| Compound | Case | Method | Remark | Work function after adsorption [eV] |
|---|---|---|---|---|
| Mo(110), with half a layer of O in threefold hollows (2×1) | reacted ClF3 (split into Cl (on Mo) and 3 × F (on Mo)), coverage 0.89 per nm² | r²SCAN on r²SCAN+rVV10 geometries | other products may be lower | 5.53 |
| Ir(111)-(2×2)-O (θ = 1/4, fcc sites) | intact adsorbed PCl3, coverage 0.98 per nm² | r²SCAN on r²SCAN+rVV10 geometries | at best metastable, as a reacted form is lower | 5.34 |
| bare Ta(110) surface | intact adsorbed HfCp(NMe2)3, coverage 0.81 per nm² | r²SCAN on r²SCAN+rVV10 geometries | partly dissociated, with a bond stretched by over 18% | 3.09 |
| bare Cu(111) surface | intact adsorbed AlMeCl2, coverage 1.14 per nm² | r²SCAN on r²SCAN+rVV10 geometries | - | 4.95 |
| bare Co(0001) surface | intact adsorbed BCl3, coverage 1.19 per nm² | r²SCAN on r²SCAN+rVV10 geometries | at best metastable, as a reacted form is lower | 4.66 |